Calculated properties

When orthorhombic CdMg3SeTe3 in Amm2 is calculated with GGA-PBEsol, the mean electron mass is 0.15 m_e.
We ran DFT-LDA on trigonal Hg3Al3S3IBr2 in P31m and found that its mean electron mass is 0.25 m_e.
We ran mBJ on monoclinic Hg2Zn2STe3 in Pm and found that its mean electron mass is 0.10 m_e.
We ran r²SCAN on tetragonal Zr2Ni2GaSb in I-42d (remark: doubtful) and found that its mean electron mass is 0.66 m_e.
When trigonal InSiS3 in P-31m is calculated with r2SCAN+D3(BJ), the mean electron mass is 0.23 m_e.
We ran BLYP on orthorhombic Li2RbPSe2S2 in Fmm2 and found that its mean electron mass is 0.67 m_e.
We ran DFT-LDA on trigonal CsTiO6Cl in P312 and found that its mean electron mass is 0.77 m_e.
When KLu2TaO6 in C2/m is calculated with r²SCAN, the mean electron mass is 1.38 m_e.
When trigonal SrMg5Sb4 in P-3m1 is calculated with GGA-PBEsol, the mean electron mass is 0.33 m_e.
When monoclinic MgCd2ZnSe4 in Cm is calculated with DFT-LDA, the mean electron mass is 0.09 m_e.
When trigonal CsPbBiF6 in P312 is calculated with GGA-PBEsol, the mean electron mass is 0.80 m_e.
We ran r²SCAN on orthorhombic Cd2ZnS2Te in Imm2 and found that its mean electron mass is 0.13 m_e.
When Hf4Au4InGa3 in P-43m is calculated with GGA-PBEsol, the mean electron mass is 0.34 m_e.
When monoclinic Hg3GeSe4 in C2 is calculated with DFT-LDA, the mean electron mass is 0.38 m_e.
We ran r²SCAN on monoclinic Sc2Al2GeO8 in C2/m and found that its mean electron mass is 0.65 m_e.
When monoclinic Sn4Se3S5 in Cm is calculated with vdW-DF2 (remark: doubtful), the mean electron mass is 0.39 m_e.
We ran r2SCAN+D4 on tetragonal In2SSe2 in I4_1md and found that its mean electron mass is 0.24 m_e.
When rhombohedral Zn5STe4 in R3m is calculated with HSE, the mean electron mass is 0.18 m_e.
When tetragonal Al2BP3 in I-4m2 is calculated with mBJ, the mean electron mass is 0.40 m_e.
When tetragonal SrCu2SiSe4 in I-42m is calculated with r²SCAN, the mean electron mass is 0.20 m_e.
When monoclinic Cs4KNaAt6 in C2/m is calculated with GGA-PBEsol, the mean electron mass is 0.27 m_e.
We ran DFT-LDA on monoclinic AgPCO in P2_1/m and found that its mean electron mass is 0.49 m_e.
When rhombohedral RbLi2Bi in R-3m is calculated with HSE, the mean electron mass is 0.14 m_e.
When tetragonal Na5PS in P4/mmm is calculated with GGA-PBEsol, the mean electron mass is 0.13 m_e.